First-principles data

r2SCAN + Boltzmann transport with electron-phonon scattering gives LuCoC2 [Amm2] (axes a < b < c) (remark: this method missed its lab check on Hall coefficients for a constant mean free path; so anisotropic that a polycrystal's value can lie far from the mean) an ordinary RH (B ∥ a, B → 0, 295 K) of 5.51 ×10⁻¹⁰ m³/C, an ordinary RH at 295 K (H ∥ b, low-field limit, negative if electron-like) of -0.031 ×10⁻¹⁰ m³/C, a normal Hall coefficient at 295 K in a weak magnetic field parallel to c (negative for n-type conduction) of -4.71 ×10⁻¹⁰ m³/C and a 295 K ordinary Hall coeff. (low field, avg. over directions, − for electrons, + for holes) of 0.257 ×10⁻¹⁰ m³/C.